Simulation summary

trigonal AlInCaF6 in P312, No. 149, p-type carriers
functional: r2SCAN+SOC
maximum power factor divided by relaxation time at 300 K: 13 ×10¹⁰ W/(m K² s)
maximum power factor divided by relaxation time at 600 K: 24 ×10¹⁰ W/(m K² s)
maximum power factor divided by relaxation time at 900 K: 25 ×10¹⁰ W/(m K² s)

trigonal Ca2BaSb2 in P-3m1, No. 164, p-type carriers
functional: HSE06+SOC
maximum power factor divided by relaxation time at 300 K: 6.6 ×10¹⁰ W/(m K² s)
maximum power factor divided by relaxation time at 600 K: 18 ×10¹⁰ W/(m K² s)
maximum power factor divided by relaxation time at 900 K: 26 ×10¹⁰ W/(m K² s)